Calculated properties

We ran ωB97M-V//ωB97X-D3(BJ) on gaseous SiOFBr (name: bromofluorooxosilicon) and found that its Si-centred 3s character of the orbital holding the additional electron in the structurally relaxed anion is 30 %, its Si-centred 3p character of the orbital holding the additional electron in the structurally relaxed anion is 23 %, its O-centred 2p character of the orbital holding the additional electron in the structurally relaxed anion is 19 %, its Br-centred 4p character of the orbital holding the additional electron in the structurally relaxed anion is 15 %, its F-centred 2p character of the orbital holding the additional electron in the structurally relaxed anion is 5 % and its share of the attached electron's orbital in the relaxed anion not accounted for by the isolated atoms' occupied shells is 9 %.

We ran ωB97M-V//ωB97X-D3(BJ) on gaseous SiCpF3 (name: (cyclopentadienyl)trifluorosilane) (remark: the ion is at best metastable) and found that its Si-centred 3s character of the orbital holding the additional electron in the structurally relaxed anion is 30 %, its C-centred 2p character of the orbital holding the additional electron in the structurally relaxed anion is 26 %, its Si-centred 3p character of the orbital holding the additional electron in the structurally relaxed anion is 23 %, its F-centred 2p character of the orbital holding the additional electron in the structurally relaxed anion is 10 %, its share of the attached electron's orbital in the relaxed anion not accounted for by the isolated atoms' occupied shells is 8 % and its r.m.s. radius of the attached electron's orbital in the geometry-optimised anion is 2.0 Å.